DFT results

| formula | theory | result |
|---|---|---|
| phosphorus replacing silicon at site 1 (surrounded by 1 Ti and 4 Si) in atomic plane 2 of sample 7 of an amorphous Ti<sub>0.50</sub>Si<sub>0.50</sub> contact on silicon | r²SCAN (VASP, relaxed, k points: 4) | segregation energy from the bulk -0.41 eV; shift of the electron barrier -0.160 eV; volume added by the dopant -3.27 Å³ |
| P for Si in plane 5 (site 3, with 4 Si as neighbours) at a contact of amorphous Ti0.50(Si,Ge)0.50 on Si0.5Ge0.5, wide sample 4 | r²SCAN (VASP, unrelaxed) | segregation energy from the bulk -0.48 eV; shift of the electron barrier -0.347 eV |